Crystal & Space group & Method & Remark & Bulk modulus [GPa] \\
\hline
Ir$_{2}$Pt & Immm, orthorhombic & GGA-PBEsol & - & 354 \\
YAgIn5 & P4/mmm & PET-OMAD-S (machine-learned potential) & - & 58 \\
Zn$_{3}$WN$_{4}$ & I-42m, tetragonal & PET-OMat-S (machine-learned potential) & - & 138 \\
PbMg4Te2Se3 & Cm & GGA-PBEsol & - & 32 \\
Ag2ZnIn & Cmmm & HSE & - & 72 \\
HfZrPt2Ga4 & Amm2 & MACE-MPA-0 (machine-learned potential) & - & 151 \\
Mg$_{3}$Zn$_{3}$S$_{4}$Se$_{2}$ & P3m1, trigonal & PET-MAD-S 1.6 (machine-learned potential) & - & 61 \\
SrMgAgBi & F-43m, cubic & PET-OMAD-S (machine-learned potential) & - & 40 \\
MgRuSn & Pmmm, orthorhombic & GGA-PBEsol & - & 101 \\
triclinic AuN2Te & P-1 & optB88-vdW & - & 11 \\
SrHOI & P6$_{3}$mc, hexagonal & LDA & - & 40 \\
Rb2TeS2 & Cmc21 & GGA-PBEsol & - & 19 \\
Zr3CuAu5Al3 & Imm2 & EAM (force field) & - & 103 \\
CdHgZnS$_{3}$ & Imm2, orthorhombic & Stillinger-Weber (force field) & - & 72 \\
Pd$_{7}$Sn & Fm-3m, cubic & GFN1-xTB (tight binding) & - & 167 \\
V$_{8}$Cr$_{3}$W & C2/m, monoclinic & MACE-MPA-0 (machine-learned potential) & - & 228 \\
MgMn3SeTe3 & C2 & GGA-PBEsol & - & 40 \\
GaAl$_{6}$As$_{7}$ & I-4m2, tetragonal & PET-OMat-S (machine-learned potential) & - & 66 \\
ZrTiW$_{4}$Mo$_{6}$ & C2/m, monoclinic & GGA-PBEsol & - & 255 \\
PdPt$_{3}$Ag & C2/c, monoclinic & GGA-PBEsol & - & 232 \\
LiFeCl$_{4}$ & I-4, tetragonal & HISS & doubtful: it relaxed to a cell whose proportions differ from the given one's by over 8% & 3 \\
Na$_{2}$MoO$_{2}$S$_{2}$ & C2/c, monoclinic & SevenNet-l3i5 (machine-learned potential) & - & 20 \\
Sc$_{2}$SeO & R-3m, rhombohedral & HSE & - & 123 \\
Ca2Pd3Au & R-3m & PET-OMat-S (machine-learned potential) & - & 90 \\